| Crystal | Symmetry | Theory | Result |
|---|---|---|---|
| BiGaTe | Cm | r2SCAN | index of refraction (polarization at polar angle 48° from z, azimuth 180° from x) 2.962; index of refraction (polarization at polar angle 42° from z, azimuth 0° from x) 2.972; index of refraction for b-polarized light 3.430 |
| Ba3(AsO4)2 | R-3m | r2SCAN | combined compliance S11 + S12 (0 K) 7.51 1/TPa; S13 at 0 K -2.43 1/TPa; S33 at 0 K 8.09 1/TPa |